Li4NpO5 in I4/m was studied in DFT (PBEsol), where its bulk modulus K equals 89 GPa.